DFT results

With r2SCAN meta-GGA, we obtain for PdSi64 in P-43m an E_f of 0.01 eV/atom. With r2SCAN meta-GGA, we obtain for Al3Zr5Hf in P6_3/mcm a V/N of 20.4 Å³/atom. Calculations on Au2Mg in Cmcm with r2SCAN meta-GGA yield a nearest-neighbour Mg–Au distance of 2.82 Å and an Au–Au nearest-neighbor distance of 2.83 Å. With r²SCAN+U, we obtain for NaSr2UF8 in I4/mmm an electric field gradient (EFG) V_zz at sodium nuclei of 0.092 ×10²¹ V/m², an electric field gradient asymmetry η at the sodium nucleus of 0.00, a magnitude of the Na quadrupole coupling constant of 0.231 MHz, a highest-frequency Na NQR line of 0.115 MHz, an electric field gradient (EFG) V_zz at strontium nuclei of -0.65 ×10²¹ V/m² and an electric field gradient asymmetry η at the strontium nucleus of 0.00. Calculations on Zn6CuRh2 in C2/m with r2SCAN meta-GGA yield an ε_2^inter(0.5 eV) of 88, an ε_2^inter(0.75 eV) of 41, an ε_2^inter(1 eV) of 27, an ε_2^inter(1.25 eV) of 23, an ε_2^inter(1.5 eV) of 18 and an ε_2^inter(2 eV) of 17. Calculations on Cu2NiMn3(PO4)6 in P1 with r²SCAN+U yield a m_e* at 7° from [10−1] of 6.4 mₑ and an electron effective mass at 21° from the normal to the ac plane of 35 mₑ. With HSE06 hybrid DFT, we obtain for SrTlI3 in Cmcm a computed bandgap energy of 4.13 eV. With r2SCAN meta-GGA, we obtain for Pd4MgLa2Sb3 in P-4m2 a g(E_F) of 0.48 per eV per atom. Calculations on Rh2PtZn in Cm with r2SCAN meta-GGA yield an occupation n_4d per Rh atom of 8.3, a mean energy of the filled rhodium 4d states measured from the Fermi level of -2.68 eV, an occupation n_5d per Pt atom of 9.0, a mean energy of the filled platinum 5d states measured from the Fermi level of -3.70 eV, an occupation n_3d per Zn atom of 10 and a mean energy of the filled zinc 3d states measured from the Fermi level of -7.20 eV. Calculations on Ga3VZr4 in I4/mcm with r2SCAN meta-GGA yield an occupation n_4d per Zr atom of 3.0, a mean energy of the filled zirconium 4d states measured from the Fermi level of -1.58 eV, an occupation n_3d per V atom of 3.8, a mean energy of the filled vanadium 3d states measured from the Fermi level of -1.18 eV, an occupation n_4s per Ga atom of 1.1 and a mean energy of the filled gallium 4s states measured from the Fermi level of -6.55 eV. Calculations on Ni15Al4Sb in P4/mmm with r2SCAN meta-GGA yield an elastic constant C11 of 286 GPa, an elastic constant C12 of 155 GPa, an elastic constant C13 of 159 GPa, an elastic constant C33 of 275 GPa, an elastic constant C44 of 137 GPa and an elastic constant C66 of 139 GPa. Calculations on PbInOsTh2 in P2_1/m with r2SCAN meta-GGA yield a resistivity–mean free path product along the worst axis of 33.9 ×10⁻¹⁶ Ω m². With r2SCAN meta-GGA, we obtain for SnNaKF6 in Pna2_1 an E_f of -2.97 eV/atom. Calculations on InMgAgSe3 in Cm with r²SCAN+rVV10 yield an elastic constant C11 of 81.2 GPa, an elastic constant C12 of 36.7 GPa, an elastic constant C13 of 41.7 GPa, an elastic constant C22 of 74.9 GPa, an elastic constant C23 of 43.3 GPa and an elastic constant C33 of 68.1 GPa. With r²SCAN+rVV10, we obtain for Bi2Cu2Sr in P2_1/m an optical absorption per unit volume of a small spherical particle in water between 400 and 700 nm of 14 μm²/μm³ and an optical absorption per unit volume of a small spherical particle in water between 700 and 1350 nm of 7.8 μm²/μm³. With r2SCAN meta-GGA, we obtain for YNbO4 in C2/m an effective hole mass parallel to b of 4.6 mₑ and a hole effective mass along [001] of 26 mₑ.